Computed values

LAK on r2SCAN geometries predicts that an O atom (bonded to 3 Ga; 2.67 Å from the defect) at an O vacancy (charge +2; the missing O was bonded to 1 In, 2 Ga and 1 Zn; nearest metals Ga at 1.9 Å, Zn at 2.2 Å, In at 2.3 Å, Ga at 2.4 Å and Ga at 3.5 Å) in amorphous In-Ga-Zn-O (In:Ga:Zn = 1:4:1) (remark: such values missed their lab check; a learned potential made the glass; includes a lasting rearrangement of the glass) has a NQCC C_Q for ¹⁷O of 4.54 MHz.
HSE06 on r2SCAN geometries gives an O atom (bonded to 3 In and 1 Zn; to 2 In and 2 Zn without the defect; 2.66 Å from the defect) at an O vacancy (charge +2; the missing O was bonded to 3 In; nearest metals In at 2.0 Å, In at 2.0 Å, In at 2.2 Å, In at 3.4 Å and In at 3.4 Å) in a-InZnO (In:Zn = 2:1) (remark: such values missed their lab check; a learned potential made the glass) a NQCC C_Q for ¹⁷O of -3.35 MHz.
HSE06 on r2SCAN geometries gives an O atom (bonded to 1 Ga and 2 Zn; 2.81 Å from the defect) at an O vacancy with one H 2.5 Å away (charge -1; as H on metal; the missing O was bonded to 2 Ga and 1 Zn; the metals nearest to the vacant site are Ga at 1.4 Å, Zn at 1.6 Å, Ga at 2.9 Å, Ga at 3.4 Å and Zn at 3.4 Å) in amorphous In-Ga-Zn-O (In:Ga:Zn = 2:3:1) (remark: such values missed their lab check; a learned potential made the glass; metals trap two of the electrons, and in HSE06 such forms are almost never as stable as charge +1) a NQCC C_Q for ¹⁷O of 5.49 MHz.
HSE06 on r2SCAN geometries predicts that an O atom (bonded to 3 In; 1.82 Å from the defect) at interstitial H (charge -1; as a hydroxyl; nearest metals In at 2.5 Å, In at 2.6 Å, In at 2.6 Å, In at 2.8 Å and In at 2.9 Å) in amorphous In-Zn oxide (In:Zn = 5:1) (remark: such values missed their lab check; a learned potential made the glass; it may ionize in a larger cell; metals trap two of the electrons, and in HSE06 such forms are almost never as stable as charge +1) has a NQCC C_Q for ¹⁷O of 3.90 MHz.
HSE06 on r2SCAN geometries predicts that an O atom (bonded to 3 In; 3.84 Å from the defect) at interstitial H (charge -1; as a hydroxyl; nearest metals Ga at 2.3 Å, In at 2.3 Å, In at 2.6 Å, In at 2.9 Å and Ga at 2.9 Å) in amorphous In-Ga-Zn oxide (In:Ga:Zn = 3:2:1) (remark: such values missed their lab check; a learned potential made the glass; it may ionize in a larger cell; metals trap two of the electrons, and in HSE06 such forms are almost never as stable as charge +1) has a NQCC C_Q for ¹⁷O of 2.10 MHz.
r2SCAN predicts that an O atom (bonded to 2 Ga and 1 Zn; 2.28 Å from the defect) at an O vacancy (charge +2; the missing O was bonded to 1 Ga and 2 Zn; nearest metals Zn at 1.9 Å, Ga at 2.4 Å, Zn at 2.4 Å, Ga at 2.7 Å and Zn at 2.8 Å) in a-GaZnO (Ga:Zn = 1:1) (remark: such values missed their lab check; a learned potential made the glass) has a NQCC C_Q for ¹⁷O of -5.20 MHz and an asymmetry parameter of the nuclear quadrupole interaction of 0.72.
HSE06 on r2SCAN geometries gives an O atom (bonded to 1 In and 3 Zn at 1.96 to 2.19 Å) in a-InZnO (In:Zn = 1:2) (pristine structure from quench run 6) (remark: such values missed their lab check; a learned potential made the glass) a NQCC C_Q for ¹⁷O of -2.18 MHz.
LAK on r2SCAN geometries gives an O atom (bonded to 2 In and 2 Ga; 2.70 Å from the defect) at interstitial H (charge -1; as H on metal; nearest metals Ga at 1.6 Å, Ga at 2.9 Å, In at 2.9 Å, In at 3.0 Å and Ga at 3.2 Å) in a-InGaO (In:Ga = 3:1) (remark: such values missed their lab check; a learned potential made the glass; usually not the lowest form at this charge) a NQCC C_Q for ¹⁷O of -2.76 MHz.
LAK on r2SCAN geometries gives an O atom (bonded to 1 In and 3 Ga; 2.56 Å from the defect) at interstitial H (charge -1; as H on metal; nearest metals Ga at 1.7 Å, In at 1.9 Å, Ga at 3.0 Å, Ga at 3.3 Å and In at 3.3 Å) in amorphous In-Ga oxide (In:Ga = 1:2) (remark: such values missed their lab check; a learned potential made the glass; usually not the lowest form at this charge) a NQCC C_Q for ¹⁷O of 1.22 MHz.
r2SCAN predicts that an O atom (bonded to 1 Ga and 3 Zn; 3.65 Å from the defect) at an O vacancy (charge 0; the missing O was bonded to 4 Zn; nearest metals Zn at 1.6 Å, Zn at 1.7 Å, Zn at 1.9 Å, Zn at 2.4 Å and Zn at 3.1 Å) in a-GaZnO (Ga:Zn = 1:5) (remark: such values missed their lab check; a learned potential made the glass) has a NQCC C_Q for ¹⁷O of 2.68 MHz and an asymmetry parameter of the nuclear quadrupole interaction of 0.31.
LAK on r2SCAN geometries gives an O atom (bonded to 2 In and 2 Zn; 2.83 Å from the defect) at interstitial H (charge -1; as H on metal; nearest metals Zn at 1.7 Å, Zn at 1.7 Å, Zn at 2.5 Å, Zn at 2.7 Å and In at 3.0 Å) in amorphous In-Ga-Zn-O (In:Ga:Zn = 2:1:3) (remark: such values missed their lab check; a learned potential made the glass; usually not the lowest form at this charge; includes a lasting rearrangement of the glass; the sign means little, as η is near 1) a NQCC C_Q for ¹⁷O of 2.33 MHz.
LAK on r2SCAN geometries gives an O atom (bonded to 1 Ga and 2 Zn; 3.02 Å from the defect) at an O vacancy (charge 0; the missing O was bonded to 1 In and 3 Zn; nearest metals Zn at 1.5 Å, In at 1.9 Å, Zn at 2.3 Å, Zn at 2.5 Å and Zn at 3.7 Å) in amorphous In-Ga-Zn oxide (In:Ga:Zn = 2:1:2) (remark: such values missed their lab check; a learned potential made the glass) a NQCC C_Q for ¹⁷O of 4.66 MHz.
r2SCAN gives an O atom (bonded to 3 Ga and 1 Zn at 1.88 to 2.20 Å) in a-GaZnO (Ga:Zn = 2:1) (pristine structure from quench run 5) (remark: such values missed their lab check; a learned potential made the glass) a NQCC C_Q for ¹⁷O of 3.46 MHz and an asymmetry parameter of the nuclear quadrupole interaction of 0.57.
r2SCAN gives an O atom (bonded to 3 In and 1 Ga; 2.87 Å from the defect) at an O vacancy holding two H (charge 0; as two H on metals; the missing O was bonded to 2 In and 2 Ga; nearest metals In at 1.9 Å, Ga at 2.1 Å, In at 2.1 Å, Ga at 2.9 Å and Ga at 3.4 Å) in a-InGaO (In:Ga = 2:1) (remark: such values missed their lab check; a learned potential made the glass; includes a lasting rearrangement of the glass) a NQCC C_Q for ¹⁷O of -2.00 MHz and an asymmetry parameter of the nuclear quadrupole interaction of 0.82.
HSE06 on r2SCAN geometries gives an O atom (bonded to 3 Ga at 1.85 to 2.05 Å) in a-GaZnO (Ga:Zn = 5:1) (pristine structure from quench run 7) (remark: such values missed their lab check; a learned potential made the glass) a NQCC C_Q for ¹⁷O of 6.00 MHz.
HSE06 on r2SCAN geometries gives an O atom (bonded to 1 In and 2 Ga at 1.81 to 2.12 Å) in a-InGaO (In:Ga = 1:5) (pristine structure from quench run 7) (remark: such values missed their lab check; a learned potential made the glass) a NQCC C_Q for ¹⁷O of 5.35 MHz.